Simulation summary

Neutral Co_Al (next to 6 Al and 4 Co) in tetragonal ScCo4Al8 in I4/mmm, tetragonal (26-atom cell, μi = μi(pure element)) was studied in SCAN+rVV10 (remark: doubtful: it includes the strain energy of another functional's geometry), where its defect formation energy equals 0.72 eV.
Neutral v_Cd in orthorhombic Cd2HgZnSe4 in Amm2, orthorhombic (32-atom cell, μi = μi(pure element)) was studied in MACE-MPA-0+D3(BJ) (machine-learned potential), where its defect formation energy equals 1.90 eV.
Neutral v_Sb in trigonal Hf3Zr3NiSb2 in P31m, trigonal (27-atom cell, μi = μi(pure element)) was studied in MACE-MPA-0 (machine-learned potential), where its defect formation energy equals 3.64 eV.
A neutral Ga vacancy (next to 6 Fe, 7 Ga and 1 Zr) in ZrFe5Ga7 in C2 (26-atom cell, from the pure elements) was studied in r2SCAN, where its defect formation energy equals 1.92 eV.
Neutral v_Ti in tetragonal TiPd3Zn2 in P4/mmm, tetragonal (24-atom cell, μi = μi(pure element)) was studied in r2SCAN, where its defect formation energy equals 2.25 eV.
A neutral Sn-on-Pd antisite in PdAgCu4Sn2 in Pm (32-atom cell, from the pure elements) was studied in PBEsol, where its defect formation energy equals 2.01 eV.
Neutral I_i in orthorhombic Au2BrI in Cmme, orthorhombic (32-atom cell, μi = μi(pure element)) was studied in PET-OMat-S (machine-learned potential) (remark: doubtful: it includes the strain energy of another functional's geometry), where its defect formation energy equals 1.60 eV.
Within r2SCAN+SOC, neutral Ta_Mo in monoclinic TaNbMoP3 in Cm, monoclinic (36-atom cell, μi = μi(pure element)) (remark: doubtful: it includes the strain energy of another functional's geometry) is found to have a defect formation energy of -0.79 eV.
Within rMS-RPBEl, neutral C_i in trigonal Ti2C (dititanium carbide) in P-3m1, trigonal (titanium-rich, 27 atoms/cell) (remark: doubtful: it includes the strain energy of another functional's geometry) is found to have a defect formation energy of 0.21 eV.
Neutral v_Pt (next to 4 Au and 8 Pt) in tetragonal Pt6AuGa in P4/mmm, tetragonal (32-atom cell, μi = μi(pure element)) was studied in PBEsol, where its defect formation energy equals 1.25 eV.
Neutral v_La in trigonal LaCoZn in P31m, trigonal (27-atom cell, μi = μi(pure element)) was studied in HSE06 (remark: doubtful: it includes the strain energy of another functional's geometry), where its defect formation energy equals 3.32 eV.
Within r2SCAN+D3(BJ), a neutral In vacancy in InAsO4 in Cmcm (36-atom cell, from the pure elements) (remark: doubtful: it includes the strain energy of another functional's geometry) is found to have a defect formation energy of 10.07 eV.
A neutral Se interstitial in HgZn3SSe3 in P1 (32-atom cell, from the pure elements) was studied in r2SCAN, where its defect formation energy equals 2.00 eV.
Within PET-OMAD-S+D3(BJ) (machine-learned potential), neutral H_i in monoclinic In6NAs5 in Cm, monoclinic (36-atom cell, μi = μi(pure element)) is found to have a defect formation energy of -0.10 eV.
Within HSE06, neutral Si_Ge (6-fold site) in monoclinic ZrNi3Ge2Si2 in Pm, monoclinic (32-atom cell, μi = μi(pure element)) (remark: doubtful: it includes the strain energy of another functional's geometry) is found to have a defect formation energy of -0.56 eV.
Neutral v_Zn in tetragonal BeZnTe2 in P-4m2, tetragonal (32-atom cell, μi = μi(pure element)) was studied in PBEsol, where its defect formation energy equals 2.14 eV.